DFT results

Compound; Space group; System; Theory; Remark; Result; experimental value
LiNiOS; R3m; (11-20) facet, 6.1 Å film; PBEsol; -; E_vac − E_F 4.77 eV; -
In2Ga2P3As; R3m; neutral v_In defect (next to 4 P), 32-atom cell; PBEsol; -; "calculated maximum gap around the Fermi energy 0.236 eV; calculated electronic gap between occupied and empty levels 0.000 eV"; -
Bi2Sb2SeSTe4; -; Sn_Sb defect (site 2 of 2) in a sheet, 1 in 4; PBE; doubtful: the moment doesn't fit the electron count, so bands are partly filled on this k-mesh; "total spin magnetic moment of the cell 0.548 Bohr magnetons; maximum site-projected spin moment 0.066 Bohr magnetons"; -
NiO; R-3m; -; HSE06; -; maximum site-projected spin moment 1.644 Bohr magnetons; ordered moment 1.8 μB (NaCl type, rhombohedrally distorted, for Ni)
PtPdNi2Si2; P3m1; (11-20) facet, 7.7 Å film; MACE-MPA-0 (machine-learned potential); -; γ_surf 1.37 J m⁻²; -
Cd3SSe2; Cmc21; -; GLLB-SC; -; m_e* 0.12 m₀; -
Al4BSb5; Imm2; -; PBEsol; -; formation energy from the elements 0.06 eV atom⁻¹; -
Hf4N3; I4/mmm; Bi_Hf defect (5-fold site), 12.5% Bi; PBE; -; DOS within ~0.4 eV of E_F 0.476 states/eV per atom; -
AgCuSn; I4/mmm; -; r²SCAN; -; "elastic stiffness c33 140.5 GPa; elastic stiffness c44 9.21 GPa; ν_H 0.396; speed of sound (longitudinal, polycrystalline) 3.390 km s⁻¹; polycrystalline shear wave velocity 1.408 km s⁻¹; elastic Debye temperature θ_D 179.6 K"; -
magnesium monoxide; -; thin (10-10)-oriented layer, about 12 Å thick, with Ni for the outermost Mg; WC; -; DOS within ~0.2 eV of E_F 0.335 states/eV per atom; -
FeB-type TiSi; Pnma; -; PBEsol; -; DOS within ~0.4 eV of E_F 0.423 states/eV per atom; -
geikielite (magnesium titanium trioxide); R-3; (11-20) facet, 10.2 Å film; PBE0; -; ionisation energy 8.28 eV; -
LaB4C2; P4/mmm; neutral La vacancy, 28-atom cell, from the pure elements; PBEsol; doubtful: it includes the strain energy of another functional's geometry; formation enthalpy 1.82 eV; -
RuCoAl; I4mm; (100) facet, 4.3 Å film; PBEsol; -; maximum site-projected spin moment 1.433 Bohr magnetons; -
FeSe; P63mc; (10-10) surface, 13.5 Å film; LDA; not the ground state; total magnetic moment per atom 1.17 Bohr magnetons per atom; -
Ge7Si3; Imm2; neutral v_Ge defect (site 4 of 4), 30-atom cell, Si-rich; PET-OMat-S (machine-learned potential); -; formation enthalpy 2.68 eV; -
PdTaNbS6; Cm; -; PBE+D3(BJ); -; DOS within ~0.2 eV of E_F 0.154 states/eV per atom; -
In2Ga8As5Sb5; P1; Al_Ga defect (site 1 of 8), 1 in 16; PBEsol; -; "unit-cell parameter a 4.225 Å; cell parameter along the b axis 7.343 Å; unit cell dimension c 17.40 Å; doped-site bond distance d_avg, averaged over the 4 nearest neighbours 2.603 Å; relative change in volume per atom 0.116 %"; -
matlockite-type bismuth(III) oxyiodide; -; free-standing 2D crystal, 1 layer; LAK; -; calculated lowest direct bandgap 2.520 eV; bulk BiOI (P4/nmm): smallest direct gap 1.94 eV (298 K, optical absorption)
Si3Ge5; P-43m; -; LDA; -; "isotropic shear modulus μ (Hill approximation) 60.73 GPa; Young's modulus (Voigt–Reuss–Hill average) 146.3 GPa; mixing energy relative to Si and Ge in the Fd-3m structure 16.44 meV per atom; ν_H 0.205; empirically estimated Vickers hardness 9.170 GPa; speed of sound (longitudinal, polycrystalline) 6.065 km s⁻¹"; -
Ra; -; (110) film, about 11 Å thick, with Hf for the outermost Ra; rev-vdW-DF2; -; E_vac − E_F 3.69 eV; -
In3N2As; Imm2; (100) surface, 5.6 Å film; PBEsol; -; "nearest-neighbor distance averaged over all atoms 2.189 Å; geometric slab thickness excluding atomic radii 4.809 Å; minimum distance between any two atoms 2.068 Å"; -
vanadium(IV) oxide(R); -; (100) facet, 4.5 Å film; PBEsol; -; "DOS within ~0.2 eV of E_F 0.391 states/eV per atom; spin polarization around the Fermi energy 97.07 %; maximum site-projected spin moment 0.757 Bohr magnetons"; -
PdNi; C2/m; neutral Pd-on-Ni antisite (next to 7 Ni and 5 Pd), 24-atom cell; PBEsol; -; "mean outward relaxation of the nearest neighbours around the defect 0.045 Å; maximum host-atom displacement 0.079 Å"; -
WTiN2; P-3m1; (10-10) surface, 9.9 Å film; PBE; -; "nearest-neighbor distance averaged over all atoms 2.055 Å; geometric slab thickness excluding atomic radii 8.411 Å; minimum distance between any two atoms 1.956 Å"; -
GaAlNAs; P3m1; -; r²SCAN; -; "unit-cell parameter a 3.599 Å; unit cell dimension c 11.86 Å"; -
Hf5NbC6; C2/m; -; PBE; -; bulk modulus K 252 GPa; -
HfZrSiN4; I212121; -; AM05; doubtful: it includes the strain energy of another functional's geometry; formation energy from the elements -1.39 eV atom⁻¹; -
Si8Ge3C; Pm; -; PET-MAD-S 1.6 (machine-learned potential); -; ω_max(Γ) of the simulation cell 668.5 cm⁻¹; -
PbCdTe2; R3m; sheet, 2 layers; HSE06@PBE; doubtful; ionisation energy 5.67 eV; -
Zr2Sn2Se5S3; -; free-standing 2D crystal; LAK; -; ionisation energy 6.41 eV; -
In2PAs; P3m1; neutral v_In defect (next to 1 As and 3 P), 36-atom cell, from the pure elements; PET-OMat-S+D3(BJ) (machine-learned potential); -; formation enthalpy 3.66 eV; -